First-principles data

Task: estimate the HSE06 ΔSCF on r2SCAN+rVV10 geometries result for a surface Hf atom (bonded to 5 O and N, and to Cl of the adsorbate; 1.2 Å below the adsorbate-free surface's top heavy atom) beside intact adsorbed MoO2Cl2 on aminated monoclinic HfO2(001), with 3.8 bridging NH2 and 3.8 bridging OH per nm² (coverage 0.95 per nm²) (remark: its lab check passed, but had no case like this; the surface is metastable, as it has a lower form; its calibration, in a metal, may not carry over; less sure for a transition metal in a compound).
Answer: binding energy E$_{b}$ of the hafnium 4f7/2 level with respect to the vacuum level of the surface without adsorbates (calibrated to one measured line) 20.83 eV